First-principles data

Si2CN4 in Aea2, +1% biaxial strain in the (001) plane, other dimensions held; SCAN0; theoretical minimum direct band gap 6.913 eV
Rb2Cu2OSe in Amm2; DFT-HSE06; theoretical minimum direct band gap 2.318 eV
InAlTe2 in Cm; evGW0@r2SCAN; theoretical minimum direct band gap 1.064 eV
SrGe2Br5Cl in Cm; DFT-HSE06; theoretical minimum direct band gap 3.609 eV